Calculated properties

r2SCAN+rVV10//rev-vdW-DF2 gives the reaction Mo(CH2CHCH2)Cp(CO)2* + O* → Mo(CH2CHCH2)(CO)2* + cyclo[CH(O)CHCHCHCH]* on Mo(321) (remark: the same calculation in rev-vdW-DF2 missed its lab check; the barrier may be far too high, as the path may not begin at the reactant's lowest pose; only an estimate, as no saddle converged) an activation barrier with respect to the separately adsorbed reactants of 4.22 eV.

optB88-vdW//rev-vdW-DF2 gives the reaction Co(tmeda)Cl2* + SiI3* → Co(tmeda)Cl* + SiClI3* on Si-terminated CoSi2(111) (tmeda: tetramethylethylenediamine) (remark: the same calculation in rev-vdW-DF2 missed its lab check; close to its periodic image, so may depend on the cell's size; the path may rise further; the barrier may be far too high, as the path may not begin at the reactant's lowest pose; only an estimate, as no saddle converged) an activation barrier with respect to the separately adsorbed reactants of 1.33 eV.

rev-vdW-DF2 predicts that the reaction SiF* + H* → HF* + Si* on Si-terminated Mo3Si(110) (remark: this method missed its lab check) has an activation barrier with respect to the separately adsorbed reactants of 1.73 eV.

RPBE//rev-vdW-DF2 gives the reaction Cu(Me-amd)* + H* → Cu* + HMe-amd* on Cu(111) (HMe-amd: N,N'-dimethylacetamidine, Me-amd: N,N'-dimethylacetamidinate) (remark: the saddle is only one stage's, and another may be higher; DFT didn't follow the whole path) an activation barrier with respect to the separately adsorbed reactants of 0.68 eV.

RPBE//rev-vdW-DF2 gives the reaction Ru(dmpd)2* + O* → Ru(dmpd)* + CH3C(CH2)CHC(CH3)CH2O* on Ru(0001) (dmpd: 2,4-dimethylpentadienyl) (remark: only an estimate, as no saddle converged) an activation barrier with respect to the separately adsorbed reactants of 1.91 eV.

RPBE//rev-vdW-DF2 predicts that the reaction ZrCl4* + H* → ZrCl3* + HCl* on Si-terminated ZrSi2(021) (axes c < a < b) (remark: the saddle is mainly another motion than the bond's breaking) has an activation barrier with respect to the separately adsorbed reactants of 1.26 eV.

RPBE//rev-vdW-DF2 gives the reaction Ir(EtCp)(chd)* + O* → Ir(cyclo[CH2CHCHCHCHCH])(EtCp)* + OH* on Ir(111) precovered with 7.4 O per nm² (1.61 nm² cell, chd: 1,3-cyclohexadiene) (remark: includes a transfer of charge that depends on the cell, and is probably overstated; an adsorbed state may be short-lived; the barrier may be too high, as the path starts above the reactants' lowest state) an activation barrier with respect to the separately adsorbed reactants of 0.80 eV.

optB88-vdW//rev-vdW-DF2 predicts that *BH3 + *Cl → *BH2 + *HCl on Rh(111) (remark: the same calculation in rev-vdW-DF2 missed its lab check; probably too high; only an estimate, as no saddle converged) has an activation barrier with respect to the separately adsorbed reactants of 1.51 eV.